Calculated properties

formula	case	method	remark	ΔE_des of the etch product [eV]
clean (111) surface of bixbyite In₂O₃	reaction InCl3(CH3CN)* + 3 H* (on O) → In vacancy holding 3 H + InCl3(CH3CN)(g) at a top In atom (originally bonded to 5 O), 1.78 nm² cell	rev-vdW-DF2//r²SCAN+rVV10	not checked against measurements; a state may be metastable; the last uptake includes an O atom's return to its site	2.39
(011̄2)-oriented InF₃ surface	reaction InBr3* → In vacancy + InBr3(g) at a top In atom (originally bonded to 6 F), 1.17 nm² cell	rev-vdW-DF2//r²SCAN+rVV10	not checked against measurements; a state may be metastable	2.59
(010)-oriented YF₃ surface	reaction Y(HCOO)* + 2 F* → Y vacancy + YF2(HCOO)(g) at a top Y atom (originally bonded to 8 F), 1.66 nm² cell	RPBE//r²SCAN+rVV10	not checked against measurements	2.87
GaF₃ in amorphous form	reaction Ga(CH3)2* + F* → Ga vacancy + GaF(CH3)2(g) at a top Ga atom (originally bonded to 5 F), 1.39 nm² cell	RPBE//r²SCAN+rVV10	not checked against measurements; a state may be metastable; one site of one small amorphous model	0.92
fluorinated β-Ga₂O₃(010) with 11.6×10¹⁴ F/cm²	reaction Ga(NH3)2* + 3 F* → Ga vacancy + GaF3(NH3)2(g) at a top Ga atom (originally bonded to 3 F and 2 O), 1.37 nm² cell	ωB97M-V//r²SCAN+rVV10	not checked against measurements; a state may be metastable; the surface is metastable, as it has a lower form	4.65
MgF2(110)	reaction MgI* + F* → Mg vacancy + MgFI(g) at a top Mg atom (originally bonded to 5 F), 1.58 nm² cell	HSE06-D3(BJ)//r²SCAN+rVV10	not checked against measurements	5.26
six-coordinated surface site of ScF₃(100)	reaction ScCl* + 2 F* → Sc vacancy + ScF2Cl(g) at a top Sc atom (originally bonded to 6 F), 1.62 nm² cell	r²SCAN+rVV10	not checked against measurements; includes a rearrangement of the surface; the vacancy's form may be peculiar to r2SCAN+rVV10	4.63
(101̄4)-oriented NiCl₂ surface	reaction Ni(PMe3)* + 2 Cl* → Ni vacancy + NiCl2(PMe3)(g) at a top Ni atom (originally bonded to 5 Cl), 1.44 nm² cell	ωB97M-V//r²SCAN+rVV10	not checked against measurements; a structure isn't fully relaxed; another spin state is close in energy	3.67
fluorinated monoclinic ZrO2(-111), with 18.0 F per nm²	reaction Zr(hfac)* + 3 F* → Zr vacancy + ZrF3(hfac)(g) at a top Zr atom (originally bonded to already come out onto the surface, 6.4 Å from its site, and has 6 F), in a rebuilt form of the surface, 1.33 nm² cell	RPBE//r²SCAN+rVV10	not checked against measurements; the surface has many rebuilt forms, and lower ones may exist; the surface is metastable, as it has a lower form	-0.09
α-AlF₃(011̄2) with one extra AlF₃ formula unit	reaction Al(SCH3)2* + F* → AlF(SCH3)2(g) at the added Al atom (originally bonded to 5 F), 1.92 nm² cell	r²SCAN+rVV10	not checked against measurements	3.85
(101̄4)-oriented MgCl₂ surface	reaction Mg(NH3)2* + 2 Cl* → Mg vacancy + MgCl2(NH3)2(g) at a top Mg atom (originally bonded to 5 Cl), 1.56 nm² cell	rev-vdW-DF2//r²SCAN+rVV10	not checked against measurements; a state may be metastable	2.56
fluorinated ZnO(101̄0) in the wurtzite structure, 11.9×10¹⁴ F/cm²	reaction ZnH* + F* → Zn vacancy + ZnHF(g) at a top Zn atom (originally bonded to 4 F and 1 O), 1.34 nm² cell	RPBE//r²SCAN+rVV10	not checked against measurements; a state may be metastable; the surface is metastable, as it has a lower form	0.86
(100)-oriented HfF₄ surface	reaction Hf(OiPr)* + 3 F* → Hf vacancy + HfF3(OiPr)(g) at a top Hf atom (originally bonded to 6 F), 1.52 nm² cell	RPBE//r²SCAN+rVV10	not checked against measurements	0.99
bare amorphous Al2O3	reaction AlCl3(CO)2* + 3 H* (on O) → Al vacancy holding 3 H + AlCl3(CO)2(g) at a top Al atom (originally bonded to 3 O), 1.11 nm² cell	r²SCAN+rVV10	not checked against measurements; a state may be metastable; one patch of a glass that a learned potential made	2.25
chlorinated (1̄11)-oriented slab of monoclinic HfO₂ with 9.2 × 10¹⁴ chlorine atoms per cm²	reaction Hf(NH3)2* + 4 Cl* → Hf vacancy + HfCl4(NH3)2(g) at a top Hf atom (originally bonded to 4 O and 3 Cl), 1.31 nm² cell	ωB97M-V//r²SCAN+rVV10	not checked against measurements; includes the strain of a crowded layer; may include a rearrangement of the surface	2.00
fluorinated bixbyite Y2O3(111), with 3.1 F per nm²	reaction Y(CH3)* + 2 F* → Y vacancy + YF2(CH3)(g) at a top Y atom (originally bonded to 3 O and 3 F), 1.94 nm² cell	r²SCAN+rVV10	not checked against measurements	8.42